Computed values

Mg2Cd3SeTe4 (Cm, #8), (010) slab, 9.2 Å film by SevenNet-l3i5 (machine-learned potential) => E_surf 0.24 J m-2
ZrN (P63/mmc), (10-10) surface, 8.3 Å film by PBE => E_surf 2.02 J m-2
Sr2F3Cl (R3m, #160), (11-20) slab, 8.3 Å film by PBE+D3(BJ) (remark: doubtful: it includes the strain energy of another functional's geometry) => E_surf 0.56 J m-2
Sc4YN5 (C2/m, #12), (100) slab, 18.8 Å film by r2SCAN => E_surf 3.12 J m-2
BeF2 (P6222), (10-11) surface, 13.3 Å film by PBE (remark: doubtful: it includes the strain energy of another functional's geometry) => E_surf 0.65 J m-2
TaNb3V2C6 (C2/m, #12), (100) slab, 13.8 Å film by LDA (remark: doubtful: it includes the strain energy of another functional's geometry) => E_surf 3.55 J m-2
In3Ga2AsSb4 (R3m), (11-20) surface, 6.8 Å film by PET-OMat-S (machine-learned potential) => E_surf 0.39 J m-2
ordered HgS0.5Se0.5 (P3m1, #156), (11-20) slab, 8.5 Å film by PBEsol => E_surf 0.18 J m-2
Ti3Cu2Al (Pmmn, #59), (010) slab, 12.5 Å film by LDA => E_surf 2.32 J m-2
cubic Mg2Sn, (111) slab, 3.9 Å film by revPBE (remark: doubtful: it includes the strain energy of another functional's geometry) => E_surf 0.50 J m-2
B2 LuAu (Pm-3m, #221), (110) slab, 12.3 Å film by LDA (VWN) (remark: doubtful: it includes the strain energy of another functional's geometry) => E_surf 1.28 J m-2
ordered Sn0.25Si0.75C (P3m1, #156), (11-20) slab, 4.8 Å film by PBEsol => E_surf 2.43 J m-2
PtNiGa2 (P4/mmm, #123), (110) slab, 6.4 Å film by LDA (remark: doubtful: it includes the strain energy of another functional's geometry) => E_surf 1.27 J m-2
rock-salt HfN (Fm-3m), (001) surface, 18.0 Å film by LDA (remark: doubtful: it includes the strain energy of another functional's geometry) => E_surf 1.92 J m-2
Y2Sc2InN5 (I4mm, #107), (110) slab, 4.7 Å film by MACE-MPA-0+D3(BJ) (machine-learned potential) => E_surf 1.21 J m-2
ordered Mg0.25Zn0.75O (Amm2, #38), (010) slab, 7.8 Å film by MACE-MPA-0 (machine-learned potential) => E_surf 2.29 J m-2
HgSn3 (P6_3/mmc, #194), (0001) slab, 11.0 Å film by PBE (remark: doubtful: it includes the strain energy of another functional's geometry) => E_surf 0.25 J m-2
NaMoO2 (R-3m), (11-20) surface, 7.1 Å film by PBEsol => E_surf 1.31 J m-2
Cu2GeSe3 (Cc, #9), (010) slab, 17.6 Å film by PBEsol => E_surf 0.43 J m-2
Pb2SnSe3 (I4/mmm), (100) surface, 6.4 Å film by MACE-MPA-0 (machine-learned potential) => E_surf 0.41 J m-2
Ga2Al3P2As3 (Imm2), (100) surface, 7.9 Å film by TPSS (remark: doubtful: it includes the strain energy of another functional's geometry) => E_surf 0.72 J m-2
ordered Zr0.5Ti0.5O2 (C2/m, #12), (110) slab, 3.7 Å film by PBEsol => E_surf 0.67 J m-2
InGaN2 (Cm), (010) surface, 10.1 Å film by PBEsol => E_surf 1.57 J m-2
ordered Ta0.5Nb0.5C (P-6m2, #187), (11-20) slab, 7.4 Å film by LDA (remark: doubtful: it includes the strain energy of another functional's geometry) => E_surf 2.72 J m-2